crystal & space group & case & method & remark & result \\
\hline
adsorbed SiBrI$_{2}$ on Si-terminated tetragonal WSi$_{2}$(112) & - & - & RPBE//rev-vdW-DF2 & the same calculation in rev-vdW-DF2 missed its lab check & reaction energy of formation from gaseous HBr, SiH$_{4}$, HI and H$_{2}$ -2.22 eV \\
amorphous InGaZnO4 with 6.9 OH per nm² & - & etch step HF(g) → F (on 1 In) + H (on 1 O) (HF splitting its H-F bond, starting over Zn and O), 1.16 nm² cell & r²SCAN+rVV10 & one patch of a glass that a learned potential made; the surface is metastable, as it has a lower form & zero-point energy correction to the activation barrier, relative to the adsorbed state -0.02 eV; ZPE(TS) − ZPE(separated reactants) 0.05 eV; zero-point energy change upon adsorption prior to reaction 0.07 eV; ΔZPE of reaction (separated reactants → product) 0.09 eV \\
Ga–O bond cleavage in GaF$_{2}$(H$_{2}$O)-OGa(OH)$_{2}$(H$_{2}$O) (a cluster model of Ga$_{2}$O$_{3}$) by HF$_{2}$⁻ in aqueous solution & - & 3 further explicit waters, etchant at 1 mol/L, a path on which the metal first binds the new group & B3LYP-D4/C-PCM & this method missed its lab check; the metal has fewer neighbors than in many solids, so may react far more easily than its film; the metal may hold too few waters; ωB97M-V's barriers on metals are below measured ones; forms with a further bridge, which can be much lower, were left out & increase in Gibbs energy at 25 °C across the pair of points setting the barrier in ωB97M-V 24.3 kJ/mol \\
Al$_{0.25}$Ga$_{0.75}$As/GaAs(001) with the Al$_{0.25}$Ga$_{0.75}$As coherently strained to the substrate & - & mean line of the regular As atoms inside the Al0.25Ga0.75As in a stack & PBEsol on HSE06 geometries & one small model of the interface; the alloy is an ordered stand-in & atom-to-atom standard deviation σ of the As 3d chemical shift (initial state) 0.00 eV \\
silicon & Fd$\bar{3}$m, No. 227 & substitutional Ni on the Si site at the 90° Shockley partial dislocation, Burgers vector 1/6⟨112⟩, line along ⟨110⟩, glide plane (111), core structure: glide set, with the double-period reconstruction, one defect per 15.4 Å of line & r2SCAN meta-GGA & not checked against measurements & 0/-1 charge-state transition energy at the dislocation core, referenced to the bulk valence band edge 0.46 eV; ε(+1/0) − E$_{VBM}$ in the bulk 0.09 eV; ε(0/-1) − E$_{VBM}$ in the bulk 0.42 eV \\
zinc-blende SiGe & F-43m & interstitial Mn, an ordered alloy, net spin 4 μB at charge +1 and 3 μB at charge 0 & r2SCAN meta-GGA & the spin is unsure; such values missed their lab check & photoluminescence linewidth at 0 K for recombination of a valence-band hole with the defect in charge state 0 0.08 eV \\
one N atom replacing one O atom in amorphous Ga-Zn oxide (Ga:Zn atomic ratio 2:1) & - & at an O site originally bonded to Ga at 1.89 Å, Ga at 1.93 Å, Ga at 1.96 Å & HSE06 hybrid DFT & a learned potential made the glass; not checked against measurements, and a related check on crystals missed; a single hole may be bound too weakly; one site in one model; includes a lasting rearrangement of the glass & effective Hubbard correlation energy U of the defect -0.44 eV \\
indium phosphide & F$\bar{4}$3m, No. 216 & pure-edge Lomer dislocation with b = a/2⟨110⟩, Burgers vector 1/2⟨110⟩, line along ⟨110⟩, glide plane (001), core structure: 5/7 ring, dipole array with cores 21 Å apart & dielectric-dependent r²SCAN hybrid on r²SCAN geometries & the same calculation in HSE06 missed its lab check; the crystal between the cell's cores is strongly sheared & energy of the highest occupied state above the bulk valence band maximum, taken over both cores, for a bulk band gap of 1.5 eV 0.42 eV; E$_{LUMO}$ − E$_{VBM}$(bulk), lowest over both cores (bulk E$_{g}$ = 1.5 eV) 1.03 eV \\
amorphous AlOF & - & reaction Al(NMe2)3* → Al vacancy + Al(NMe2)3(g) at a top Al atom (originally bonded to 4 F and 2 O), in a rebuilt form of the surface, 1.39 nm² cell & ωB97M-V//r²SCAN+rVV10 & not checked against measurements; a state may be metastable; one site of one small amorphous model & desorption energy of the volatile etch product 4.04 eV \\
gas-phase reaction Al(N(CH3)2)2(hfac) → Al(N(CH3)2)(hfac) + N(CH3)2 & - & hfac: hexafluoroacetylacetonate & r²SCAN+rVV10//PBE0-D3(BJ) & not checked against measurements & ΔH_298K of reaction 271.8 kJ/mol \\
clean molybdenum (110) surface & - & tetrakis(dimethylamido)molybdenum adsorbed on a full inhibitor layer of bis(dimethylamino)dimethylsilane (bound by SiMe2(NMe2)2 → SiC6H17N2* + ½ H2; 2.0 per nm²), 1.54 nm² cell & optB88-vdW//r²SCAN+rVV10 & not checked against measurements; its electronic state is in doubt & non-dissociative adsorption energy (negative if bound) -0.72 eV \\
gallium nitride & - & $\mathrm{N_{i}}$ center, charge 0, spin 1/2, about Cs symmetry, nucleus: N with 1 N at 1.34 Å and 2 Ga at 1.89 Å, part of the defect, 1.34 Å from the atom with the most spin & r²SCAN on HSE06 geometries & in a test radical the isotropic part was over 25% off the all-electron value & ¹⁴N isotropic hyperfine coupling constant 11.3 MHz; ¹⁴N anisotropic hyperfine constant b (A∥ = a + 2b) 11.9 MHz \\
amorphous 2:1:1 indium-gallium-zinc oxide & - & O atom (neighbours In at 2.07 Å (which has 5 O), In at 2.12 Å (6 O), In at 2.15 Å (6 O)), defect-free, quenched sample 1, 1 eV broadening, energy scale calibrated to ZnO's measured peak & r²SCAN with a full core hole & not checked against measurements; a learned potential made the glass & O K-edge XANES peak height (absolute cross section, peak 1 of 5) 0.87 Mb; X-ray absorption cross-section σ at the 2nd of 5 O K-edge peaks 0.66 Mb; O K-edge absorption cross section at the 3rd of 5 peaks 0.73 Mb; peak absorption cross section σ$_{peak}$ at the oxygen K edge (4th peak out of 5) 0.46 Mb; peak absorption cross section σ$_{peak}$ at the oxygen K edge (5th peak out of 5) 0.45 Mb \\
Co(iPr-amd)2 adsorbed on Co(0001) & - & iPr-amd: N,N'-diisopropylacetamidinate & r²SCAN+rVV10//rev-vdW-DF2 & the same calculation in rev-vdW-DF2 missed its lab check on binding energies; may be bound too weakly, as this method favours another spin & harmonic-oscillator adsorption free energy at 10 Pa, 200 °C -1.44 eV; harmonic-oscillator adsorption free energy at 10 Pa, 300 °C -1.08 eV; harmonic-oscillator adsorption free energy at 10 Pa, 400 °C -0.72 eV \\
clean AlAs(110) & - & band of the Al-As stretch of AsH bonded to Al and C (mixed with the motion of the slab's own bonds; one mode per cell) at the reacting site after the step AsH2C(CH3)3(g) → AsHC(CH3)3* + H* (at two bonded surface atoms (bare Al and bare As)), 1.4 nm² cell & rev-vdW-DF2 & the product may have lower forms & mean length of the bonds involved in the stretch 2.486 angstrom \\
gaseous MeSO3H & - & name: methanesulfonic acid & r²SCAN-D4//ωB97X-D3(BJ) & not checked against measurements & adiabatic electron affinity (optimised anion fragmented but still loosely held together) 0.16 eV; vertical detachment energy of the anion (weakly bound fragments) 3.56 eV \\